DFT results

[r²SCAN] ordered Zr0.5Ti0.5As [P-3m1], (11-20) surface, film thickness 3.7 Å (remark: doubtful): work function = 4.79 eV
[r²SCAN+SOC] HfRhCuZn [F-43m], (110) surface, film thickness 4.4 Å: work function = 4.02 eV
[HSE] IrCo [R-3m], (10-11) surface, 6.8 Å film (remark: doubtful: the cells may be in different spin or electronic states, so their differences needn't come from the stated change): work function = 4.80 eV
[PBEsol+SOC] Pt3Ni2Au [P4/mmm], (110) surface, film thickness 3.9 Å: work function = 5.54 eV